Computed values

C14H13N5O5S [P-1] by r2SCAN+SOC -> valence spin splitting 0.00 meV, valence spin splitting coefficient α 0.00 eV Å, conduction spin splitting 0.00 meV, conduction spin splitting coefficient α 0.00 eV Å
Zn₃Mo₂O₉ [P2₁/m] by r2SCAN+SOC -> valence spin splitting 0.00 meV, valence spin splitting coefficient α 0.00 eV Å, conduction spin splitting 0.00 meV, conduction spin splitting coefficient α 0.00 eV Å